{"formula": "LiBaZnF6", "sg": "P312", "xc": "PET-MAD-S 1.6 (machine-learned potential)", "remark": "without LO-TO splitting", "highest zone-center phonon frequency [cm-1]": 488}
{"formula": "Zr5Zn", "sg": "P-62m", "case": "+0.75% shear strain between [1-100] and [11-20]", "xc": "DFT-HSE06", "remark": "without LO-TO splitting", "highest zone-center phonon frequency [cm-1]": 206}
{"formula": "AsSeBr", "sg": "P2_1/m", "xc": "HSE06+D3", "remark": "without LO-TO splitting", "highest zone-center phonon frequency [cm-1]": 272}
{"formula": "RbI2", "sg": "I4/mmm", "xc": "WC", "remark": "without LO-TO splitting", "highest zone-center phonon frequency [cm-1]": 161}
{"formula": "In3AlPAs3", "sg": "P3m1", "xc": "DFT-r2SCAN", "remark": "without LO-TO splitting", "highest zone-center phonon frequency [cm-1]": 369}
{"formula": "ordered Mg0.6Zn0.4Se", "sg": "I-4m2", "xc": "DFT-r2SCAN", "remark": "without LO-TO splitting", "highest zone-center phonon frequency [cm-1]": 345}
{"formula": "CdPbS2", "sg": "P4/mmm", "xc": "DFT-PBEsol", "remark": "without LO-TO splitting", "highest zone-center phonon frequency [cm-1]": 192}
{"formula": "Hg2SnGeP4", "sg": "I-4", "xc": "DFT-PBEsol", "remark": "without LO-TO splitting", "highest zone-center phonon frequency [cm-1]": 358}
{"formula": "MgZnCdSnSe4", "sg": "I-4", "xc": "MACE-MPA-0 (machine-learned potential)", "remark": "without LO-TO splitting", "highest zone-center phonon frequency [cm-1]": 232}
{"formula": "Cd2C3", "sg": "C2/m", "xc": "DFT-PBEsol", "remark": "without LO-TO splitting", "highest zone-center phonon frequency [cm-1]": 1698}
{"formula": "Au3Zn2", "sg": "I4/mmm", "xc": "DFT-PBEsol", "remark": "without LO-TO splitting", "highest zone-center phonon frequency [cm-1]": 173}
{"formula": "TaW2MoN4", "sg": "Pmm2", "xc": "DFT-PBEsol", "remark": "without LO-TO splitting", "highest zone-center phonon frequency [cm-1]": 594}
{"formula": "KRb3Pt2H4", "sg": "P-4m2", "case": "-2.4% uniaxial strain along [100]", "xc": "DFT-r2SCAN", "remark": "without LO-TO splitting", "highest zone-center phonon frequency [cm-1]": 2018}
{"formula": "In4As2PSb", "sg": "I-4", "xc": "DFT-PBEsol", "remark": "without LO-TO splitting", "highest zone-center phonon frequency [cm-1]": 293}
{"formula": "Rh2ZnIn", "sg": "P4/mmm", "xc": "DFT-r2SCAN", "remark": "without LO-TO splitting", "highest zone-center phonon frequency [cm-1]": 209}
{"formula": "Ba2CdCu", "sg": "R3m", "case": "on the lattice of Ba2AgCu", "xc": "DFT-HSE06", "remark": "without LO-TO splitting", "highest zone-center phonon frequency [cm-1]": 135}